Computed values

r2SCAN with HSE06 band edges run on beta-silicon nitride in No. 176, Er_Si, chemical potentials referenced to the elemental phases (remark: not converged with the cell's size; the guest's 4f shell is frozen; not checked against measurements) finished: defect formation energy E^f for a mid-gap Fermi level = 1.54 eV, most stable charge state with the Fermi level at midgap = -1 e
rev-vdW-DF2 run on CH2C(C)C(ads) → CHC(C)C(ads) + H(ads) on the Ni(111) surface (remark: not checked against measurements) finished: ΔE_r (each adsorbed species calculated separately) = 0.40 eV
transition-state theory on optB88-vdW//r2SCAN+rVV10 run on a-Ta2O5 with a surface OH coverage of 4.7 per nm², reaction O-H* + HfCp2Me2 → O-Hf(C5H5)2Me* + CH4 (HfCp2Me2 = bis(cyclopentadienyl)dimethylhafnium), surface cell area 1.27 nm², p = 10 Pa (remark: r2SCAN+rVV10 missed its lab check on sticking probabilities; one patch of a glass that a learned potential made; the saddle covers only part of the step; the slab has a lower form) finished: activation energy for reaction out of the adsorbed state from the Arrhenius equation at 250 °C = 0.30 eV, log10(k/s⁻¹) from the adsorbed state at 250 °C = 9.6, log10 of the rate constant of the reverse reaction in s⁻¹ at 250 °C = -9.8, log10 of the reaction probability per surface collision at 250 °C = 0.0
ωB97M-V/SMD//B3LYP-D4 with no outer waters and a literature proton hydration energy run on [Pd(C3H4N2)(H2O)3]²⁺(aq) ⇌ [Pd(C3H4N2)(OH)(H2O)2]⁺(aq) + H⁺(aq), ligand, in any protonation state: imidazole (remark: this method missed its lab check; the method's mean absolute error on like measurements is 4.1 log units) finished: pK_a at 25 °C = -1.0, Δ_rG° at 25 °C = -5.7 kJ/mol
DFT (r2SCAN) run on amorphous In-Ga-Zn oxide (In:Ga:Zn = 3:1:2), In atom (neighbours O at 2.06, 2.09, 2.17 and 2.20 Å; H at 1.94 and 1.97 Å; nearest metal Zn at 3.02 Å; 1.92 Å from the defect) at an O vacancy holding two H (charge 0; as two H on metals; the missing O was bonded to 4 In; nearest metals In at 1.9 Å, In at 2.2 Å, In at 2.4 Å, In at 2.4 Å and Ga at 3.4 Å) (remark: such values missed their lab check, which had only other elements; a learned potential made the glass) finished: nuclear quadrupole interaction constant C_Q(¹¹⁵In) = 103 MHz, quadrupolar asymmetry = 0.77
HSE06 on r2SCAN geometries run on a-InGaZnO (In:Ga:Zn = 1:2:1), Ga atom (bonded to 5 O; 2.56 Å from the defect) at interstitial H (charge -1; as a hydroxyl; nearest metals Ga at 2.5 Å, Ga at 2.6 Å, Ga at 2.9 Å, Ga at 3.0 Å and Zn at 3.2 Å) (remark: such values missed their lab check; a learned potential made the glass; metals trap two of the electrons, and in HSE06 such forms are almost never as stable as charge +1) finished: ⁷¹Ga quadrupole coupling constant (C_Q) = -13.2 MHz
rev-vdW-DF2 run on the reaction cyclo[C(CHC)CCHCHCH]* + O* → cyclo[C(CHC)CCCHCH]* + OH* on Ir(111) finished: d(C–H) at the transition state for the bond being cleaved = 1.45 Å, d(H–O) at the transition state for the incipient bond = 1.21 Å, ν_imag of the transition state (magnitude, slab frozen) = 1435 cm-1, total net Bader charge of the adsorbed species in the TS geometry = -1.26 e, zero-point energy correction to the forward activation energy = -0.15 eV
optB88-vdW//r2SCAN+rVV10 run on hydroxylated ZrO2(-111) in the monoclinic phase, with 4.5 bridging OH/nm², reaction aniline → NHPh* + H* (by N-H scission), slab cell with a surface area of 1.33 nm² (remark: r2SCAN+rVV10 missed its lab check on barriers; includes a rearrangement of the surface) finished: transition-state energy relative to the adsorbed state = 0.94 eV
LDA on r2SCAN+rVV10 geometries run on zirconium substituted on the hafnium site at the 180° domain wall on (100) in ferroelectric Pca2_1 HfO2, tetragonal mode preserved across the wall, polar layers in registry, charge state 0, defect at (0.5, 0, 0.5) in the nonpolar parent cell, one defect per 51 Å² of wall, wall motion with O remaining inside its cation tetrahedron (remark: not checked against measurements; depends on the cell's width) finished: domain-wall motion barrier without the defect, for the same wall area = 0.316 eV
HSE06 (partly with r2SCAN force constants) + T-matrix and Boltzmann transport run on C in Fd-3m, Gd on C's site, charge -1, no free-carrier scattering, 1e20 defects/cm³ (remark: the same calculation in r2SCAN missed its lab check on dopants that give free carriers; from a small supercell, whose images affect the defect strongly) finished: κ_L reduction at 300 K = 85 %, additional thermal resistivity at 300 K = 2.3 m K/kW
DFT (r2SCAN) run on tetragonal (P42/nmc) HfO2 with Y on 6.25% of the cation sites and compensating vacancies on 1.56% of the O sites, clamped to the polar phase's (001) plane at +2% biaxial strain, in its own lowest orientation, one quasi-random Hf30Y2O63 cell (remark: not checked against measurements; the tetragonal cell is distorted, and is tetragonal only on average) finished: tr(ε_∞)/3 = 4.50
rev-vdW-DF2//r2SCAN+rVV10 run on (010) surface of fluorinated β-Ga2O3, 11.6 F atoms/nm², reaction Ga(NMe2)* + F* + Ga(NMe2)3(g) → Ga(NMe2)2* + GaF(NMe2)2(g) at a top Ga atom (originally bonded to 3 F and 2 O), A = 1.37 nm² per surface cell (remark: not checked against measurements; a state may be metastable; the surface is metastable, as it has a lower form) finished: energy of reaction for ligand uptake = -0.30 eV
ωB97M-V//ωB97X-D3(BJ) run on gas-phase dissociation TiCp2⁺ → TiCp + Cp⁺ (remark: not checked against measurements; a ground state's spin is unsure) finished: dissociation energy (T = 0 K) = 7.35 eV
CCSD(T)//ωB97X-D3(BJ) run on Cl-loss channel forming Cu(N2)⁻ in DEA to gaseous CuCl(N2) (remark: not checked against measurements) finished: E_th (thermochemical, 0 K) = 3.68 eV
ωB97M-V//ωB97X-D3(BJ) run on loss of I⁻ from SiClBrI2 on gas-phase electron attachment to leave neutral SiClBrI (remark: not checked against measurements) finished: E_th (thermochemical, 0 K) = 0.00 eV
ωB97M-V/SMD//B3LYP-D4 run on aqueous cleavage of the Si-O bond of Si-OH at a corner of the cage Si4O6, whose other corners bear H (a cluster model of SiO2) by H3PO4, 3 additional explicit water molecules, 1 M etchant, associative mechanism (remark: this method missed its lab check) finished: electronic energy of the reactant complex relative to the isolated reactants = -46.7 kJ/mol, electronic energy of the first transition state (Si-O bond formation) relative to the separated reactants = -32.0 kJ/mol, ΔE_el (separated reactants → INT1 adduct) = -29.5 kJ/mol, ΔE_elec of the H-transfer transition state TS2 vs. separated reactants = -23.9 kJ/mol, INT2 (adduct) electronic energy relative to infinitely separated reactants = -30.5 kJ/mol, electronic energy of TS3 (Si-O bond cleavage) relative to the separated reactants = -19.0 kJ/mol
PBEsol ΔSCF on r2SCAN+rVV10 geometries run on clean a-InGaZnO4 slab, C atom (in C2H5; bonded to 2 H and C, and to Ga of the surface) of reacted GaEt3 (split into C4H10Ga (on O) and C2H5 (on Ga)), adsorbed at an areal density of 0.86/nm² (remark: not checked against measurements; one small patch, and a learned potential made the glass; other products may be lower) finished: core-level C 1s binding-energy shift (relative to C bonded to 2 H, C and Ga in gaseous GaEt3) = -0.14 eV
transition-state theory on ωB97M-V//r2SCAN+rVV10 run on amorphous SiO2 surface with 4.1 OH nm⁻², etch step (*O)3Si(OH) + HF(g) → (*O)3SiF + H2O(g) (HF replacing OH, with a neighbouring group of the surface as the proton's relay), starting geometry around one Si atom: Si-O bonds of 1.60, 1.63, 1.64 and 1.64 Å, in a cell of 1.45 nm² (remark: r2SCAN+rVV10 missed its lab check on barriers; one patch of a glass that a learned potential made; one site of one small amorphous model; the surface is metastable, as it has a lower form) finished: log10 r (r in s⁻¹ per free site) from the gas phase at 1 Torr, 25 °C = -15.2, log10 r (r in s⁻¹ per free site) from the gas phase at 1 Torr, 250 °C = -8.0, log10 r (r in s⁻¹ per free site) from the gas phase at 1 Torr, 600 °C = -4.3, log10(k/s⁻¹) from the adsorbed state at 25 °C = -13.5, log10(k/s⁻¹) from the adsorbed state at 250 °C = -2.7, log10(k/s⁻¹) from the adsorbed state at 600 °C = 3.1
RPBE//rev-vdW-DF2 run on RhO(EtCp) adsorbed on Rh(111) (remark: the same calculation in rev-vdW-DF2 missed its lab check) finished: formation energy referenced to solid Rh and gas-phase CH4, H2O and H2 = 8.72 eV
r2SCAN+rVV10 run on wurtzite Al0.67Sc0.33N in which Mg replaces 4.17% of the cations and O replaces 4.17% of the anions, σ = 0, single SQS configuration, Al30Sc16Mg2N46O2 (remark: not checked against measurements) finished: a lattice parameter = 3.279 Å, unit-cell edge c = 4.960 Å
RPBE//rev-vdW-DF2 run on the reaction cyclo[CH(SiH2)CHCHCHCH]* → cyclo[CH(SiH)CHCHCHCH]* + H* on Si-terminated Mo3Si(110) (remark: the top lies below the separated reactants or products) finished: intrinsic activation energy of the surface step, from the adsorbed reactant = -0.03 eV
rev-vdW-DF2 with spin-orbit coupling run on 4-layer stack of BN in Ab Ca Ac Ca stacking, site order: bottom to top, uppercase = anion (remark: not checked against measurements) finished: fraction of the CBM probability density in layer 1 from the bottom = 13 %, fraction of the CBM probability density in layer 2 from the bottom = 34 %, fraction of the CBM probability density in layer 3 from the bottom = 40 %, fraction of the CBM probability density in layer 4 from the bottom = 13 %
HSE06 on r2SCAN+rVV10 geometries run on non-polar orthorhombic (Pbcn) Hf0.5Zr0.5O2 with Sc on 12.5% of the cation sites and Ta on 12.5% of the cation sites, stress-free, one quasi-random Hf12Zr12Sc4Ta4O64 cell (remark: not checked against measurements) finished: computed bandgap energy (counting any defect levels) = 5.75 eV
DFT (PBEsol) run on Σ11 (441)/(-2-25)[1-10] asymmetric tilt grain boundary in CsCl-type RuAl (remark: not checked against measurements) finished: grain boundary energy per unit area = 1.751 J m⁻²